Simulation summary

compound  symmetry  system  method  result
Zn$_{2}$In$_{2}$S$_{5}$  -  neutral zinc vacancy (V$_{\mathrm{Zn}}$) (site 2 of 2) in a sheet, 36-atom cell, from the pure elements  MACE-MPA-0+D3(BJ) (machine-learned potential)  ΔE$_{f}$ 0.96 eV
Cd$_{3}$ZnSe$_{2}$Te$_{2}$  Pmm2  neutral cadmium-on-tellurium antisite (Cd$_{\mathrm{Te}}$) (next to 4 Cd), 32-atom cell  HSE06  average outward breathing displacement of the defect's nearest neighbours -0.038 Å; maximum atomic displacement in the host lattice 0.752 Å